DFT results

| Compound | Space group | System | Theory | Remark | Result |
|---|---|---|---|---|---|
| Cu$_3$N (copper nitride) | Pm-3m, No. 221 | Cr replacing Cu, 8.33% Cr | SCAN | doubtful: differences from other cells or methods may come from unequal k-meshes, smearings or other settings | largest local spin magnetic moment μ$_{spin}$ 3.945 Bohr magnetons |
| U4O8BrCl3 | - | sheet | r2SCAN meta-GGA | - | largest local spin magnetic moment μ$_{spin}$ 0.853 Bohr magnetons; mixing energy relative to isostructural UO$_2$Br and UO$_2$Cl sheets -1.081 meV per atom |
| CaMnIn4Se8 | R3m | Ga substituting for In (6-fold site), 1 in 8 | HSE03 | - | largest local spin magnetic moment μ$_{spin}$ 4.493 Bohr magnetons |
| (10-10)-oriented CoSnF$_6$ surface | R-3, No. 148 | 4.5 Å film | WC | - | largest local spin magnetic moment μ$_{spin}$ 2.689 Bohr magnetons |
| AgNi$_2$GaF$_8$ | Cmmm, No. 65 | - | r2SCAN+rVV10 | - | largest local spin magnetic moment μ$_{spin}$ 1.763 Bohr magnetons |
| (010)-oriented HNiOCl surface | R3m, No. 160 | 9.7 Å film | PBEsol+U | - | largest local spin magnetic moment μ$_{spin}$ 1.725 Bohr magnetons |
| MgCd$_2$S$_3$ | - | (10-10)-cut slab, about 10 Å thick ({211} on the underlying cubic axes), with Mn for the outermost Cd | DFT (PBEsol) | - | largest local spin magnetic moment μ$_{spin}$ 3.854 Bohr magnetons |
| RbEuAsS$_3$ | P2$_1$/c, No. 14 | - | PBEsol+U | - | largest local spin magnetic moment μ$_{spin}$ 6.730 Bohr magnetons |
| Mg$_5$Zn$_3$O$_8$ | F222, No. 22 | neutral vacancy on the Mg sublattice (site 1 of 3), 32-atom cell | MS1 | - | largest local spin magnetic moment μ$_{spin}$ 0.258 Bohr magnetons |
| (010)-oriented LiNd$_2$O$_3$H surface | Immm, No. 71 | 3.6 Å film | PBEsol+SOC | - | largest local spin magnetic moment μ$_{spin}$ 2.805 Bohr magnetons; largest single-atom μ$_{orb}$ (magnitude) 1.768 Bohr magnetons |
| Ba3FeSn2O9 | P-3m1 | - | HSE03 | - | largest local spin magnetic moment μ$_{spin}$ 3.775 Bohr magnetons |
| Cs$_4$CdFeF$_8$ | Cmmm, No. 65 | - | HSE06 hybrid DFT | - | largest local spin magnetic moment μ$_{spin}$ 3.577 Bohr magnetons; energy of mixing ΔE$_{mix}$ (reference states: Cs$_2$CdF$_4$ and Cs$_2$FeF$_4$, both in space group I4/mmm) -1.602 meV per atom |
| Hf$_2$VSnS$_8$ | P2/m, No. 10 | 2D sheet, 2 layers | HISS | - | largest local spin magnetic moment μ$_{spin}$ 1.086 Bohr magnetons |
| Sr3Ca3As4P2 | P-62m | Sn substituting for P, 1 in 6 | HSE06 hybrid DFT | - | largest local spin magnetic moment μ$_{spin}$ 0.183 Bohr magnetons |
| (100)-oriented ThCo$_2$P$_2$ surface | P4/nmm, No. 129 | 4.0 Å film | DFT (PBEsol) | - | largest local spin magnetic moment μ$_{spin}$ 0.000 Bohr magnetons |
| Ca$_5$MnSe$_6$ | C2/m, No. 12 | - | r2SCAN+rVV10 | - | largest local spin magnetic moment μ$_{spin}$ 4.635 Bohr magnetons |
| Rb$_2$Sb$_2$Al$_2$O$_7$ | P-3m1, No. 164 | Cl replacing O (5-fold site), 1 in 14 | DFT (PBEsol) | doubtful: differences from other cells or methods may come from unequal k-meshes, smearings or other settings | largest local spin magnetic moment μ$_{spin}$ 0.074 Bohr magnetons |
| CrAl | Fd-3m | - | DFT-LDA | - | largest local spin magnetic moment μ$_{spin}$ 1.412 Bohr magnetons |
| Sb$_4$Te$_3$ | R-3m, No. 166 | Nb replacing Sb (6-fold site), 1 in 28 | HSE06 hybrid DFT | - | largest local spin magnetic moment μ$_{spin}$ 1.958 Bohr magnetons |
| KH2CoPO5 | Pmn21 | - | v2-sregTM | - | largest local spin magnetic moment μ$_{spin}$ 2.655 Bohr magnetons |
| Ga$_5$Al$_2$Sb$_7$ | R3m, No. 160 | neutral vacancy on the Ga sublattice (site 4 of 5), 42-atom cell | r2SCAN meta-GGA | - | largest local spin magnetic moment μ$_{spin}$ 0.137 Bohr magnetons |
| KRbU2O6 | Fm-3m | - | PBEsol+SOC | doubtful: the moment doesn't fit the electron count, so bands are partly filled on this k-mesh | largest local spin magnetic moment μ$_{spin}$ 0.819 Bohr magnetons; largest single-atom μ$_{orb}$ (magnitude) 0.986 Bohr magnetons |
| RbMgCrBr$_6$ | - | (11-20)-cut slab, about 10 Å thick, with I for the outermost Br | sX-LDA | - | largest local spin magnetic moment μ$_{spin}$ 3.400 Bohr magnetons |
| CdOsF$_6$ | R-3, No. 148 | neutral vacancy on the F sublattice, 32-atom cell | HSE06 hybrid DFT | doubtful: differences from other cells or methods may come from unequal k-meshes, smearings or other settings | largest local spin magnetic moment μ$_{spin}$ 1.824 Bohr magnetons |